First-principles data

[r2SCAN meta-GGA] LaF3 (Pmmn) (remark: without LO-TO splitting): ω_max(Γ) = 443 cm⁻¹
[r2SCAN+U] Mn3B7O13F (R3c) (remark: without LO-TO splitting): ω_max(Γ) = 1390 cm⁻¹
[r2SCAN+rVV10] AlBiSe3 (#40) (remark: without LO-TO splitting): ω_max(Γ) = 398 cm⁻¹
[r2SCAN meta-GGA] Al2Sr3P4 (#15) (remark: without LO-TO splitting): ω_max(Γ) = 410 cm⁻¹
[r2SCAN meta-GGA] ZnGa2SiAs4 (I-42m) (remark: without LO-TO splitting): ω_max(Γ) = 385 cm⁻¹
[r2SCAN meta-GGA] RhBa2OF6 (#9) (remark: without LO-TO splitting): ω_max(Γ) = 687 cm⁻¹
[r2SCAN meta-GGA] Al2AuCuSe4 (#121) (remark: without LO-TO splitting): ω_max(Γ) = 377 cm⁻¹
[r2SCAN meta-GGA] Pd3Zn2O8 (#12) (remark: without LO-TO splitting): ω_max(Γ) = 665 cm⁻¹